First-principles data

Formula & Symmetry & Case & Method & Remark & Seebeck coefficient at 900 K (doping 1e+18 per cm³) [μV/K] & Seebeck coefficient at 900 K (doping 1e+19 per cm³) [μV/K] & Seebeck coefficient at 900 K (doping 1e+20 per cm³) [μV/K] & Seebeck coefficient at 900 K (doping 1e+21 per cm³) [μV/K] \\
\hline
CaAl12Si4O27 & P-3 & holes & r2SCAN + spin-orbit coupling & The holes are so heavy that they may hop rather than move in bands, which the calculation assumes & 881 & 683 & 484 & 286 \\
Cu2MgSn3S8 & No. 166 & electron carriers & HSE06 + spin-orbit coupling & - & -628 & -432 & -241 & -84 \\